DFT results

Crystal, Symmetry, System, Functional, Remark, Result
Cu-Bi compound Cu₃Bi₂, "P3̄m1, #164", "2D form, 3-layer-thick film", PBE+D3(BJ), -, mean nearest-neighbor separation 2.549 Å; vertical height h between the lowest and highest atoms 18.86 Å; average spacing between neighboring layers 7.269 Å
NiAs-type chromium monotelluride(112̄0) surface, -, 6.1 Å thick layer, PBEsol, -, mean nearest-neighbor separation 2.677 Å; slab thickness between the outermost nuclei 4.157 Å; smallest interatomic separation 2.659 Å
α-PbO2-type titanium dioxide(100) surface, -, 4.5 Å thick layer, PBEsol, -, mean nearest-neighbor separation 1.783 Å; slab thickness between the outermost nuclei 4.323 Å; smallest interatomic separation 1.771 Å
ordered W₀.₅Mo₀.₅Si₂(010) surface, "Cmmm, #65", 11.7 Å thick layer, PBEsol, -, mean nearest-neighbor separation 2.551 Å; slab thickness between the outermost nuclei 10.25 Å; smallest interatomic separation 2.510 Å
PbSnO2, P4/nmm, "sheet, 1 layer", PBE+D3(BJ), -, mean nearest-neighbor separation 2.281 Å; vertical height h between the lowest and highest atoms 2.407 Å; a-axis lattice constant 3.907 Å
CdMnPI(112̄0) surface, "P3m1, #156", 5.9 Å thick layer, PBE, "doubtful: the cells may differ in a second way, such as a distortion that only some of them made, so their differences needn't come from the stated change", mean nearest-neighbor separation 2.445 Å; slab thickness between the outermost nuclei 6.493 Å; smallest interatomic separation 2.208 Å
molybdenum diarsenide (MoAs₂), "C2/m, #12", "(100) surface, 7.9 Å thick layer", r2SCAN, -, mean nearest-neighbor separation 2.564 Å; slab thickness between the outermost nuclei 6.194 Å; smallest interatomic separation 2.516 Å
layered LiCoO2, R-3m, "(11-20) surface, 5.6 Å film", PBEsol, -, mean nearest-neighbor separation 1.868 Å; slab thickness between the outermost nuclei 4.086 Å; smallest interatomic separation 1.832 Å
Mn-Fe-Ni compound MnFeNi, "P3m1, #156", "(112̄0) surface, 6.1 Å thick layer", PBEsol, "doubtful: a missing or small moment may come from starting with too little spin, or none", mean nearest-neighbor separation 2.283 Å; slab thickness between the outermost nuclei 4.721 Å; smallest interatomic separation 2.232 Å
Cu-Al compound CuAl₃, "Pm3̄m, #221", "(111) surface, 11.2 Å thick layer", PBEsol, -, mean nearest-neighbor separation 2.661 Å; slab thickness between the outermost nuclei 8.911 Å; smallest interatomic separation 2.616 Å
Au-In compound Au₃In, -, "slab model of the (100) surface, thickness ~7 Å, Cd replacing the outermost Au atoms", PBEsol, -, mean nearest-neighbor separation 2.935 Å; vertical height h between the lowest and highest atoms 5.330 Å; substituent–host NN distance in the slab 2.956 Å
Sc-Ta-Ga-Al compound ScTaGaAl, -, "slab model of the (110) surface, about 7 Å thick, orientation given in the ordered crystal's axes, with zinc in place of the outermost aluminum", PBEsol, -, mean nearest-neighbor separation 2.714 Å; vertical height h between the lowest and highest atoms 5.128 Å; substituent–host NN distance in the slab 2.665 Å
NaCl-type indium monotelluride(110) surface, -, 8.7 Å thick layer, PBEsol, -, mean nearest-neighbor separation 2.978 Å; slab thickness between the outermost nuclei 7.106 Å; smallest interatomic separation 2.975 Å
Au-Ga compound AuGa, "Pnma, #62", "(010) surface, 3.7 Å thick layer", PBE, -, mean nearest-neighbor separation 2.686 Å; slab thickness between the outermost nuclei 3.041 Å; smallest interatomic separation 2.686 Å
indium scandium oxide (InScO₃), "C2/m, #12", "(100) surface, 5.8 Å thick layer", PBE, -, mean nearest-neighbor separation 2.069 Å; slab thickness between the outermost nuclei 4.218 Å; smallest interatomic separation 1.992 Å
ordered HgSe₀.₄Te₀.₆(112̄0) surface, "R3m, #160", 9.0 Å thick layer, PBEsol, -, mean nearest-neighbor separation 2.671 Å; slab thickness between the outermost nuclei 7.563 Å; smallest interatomic separation 2.594 Å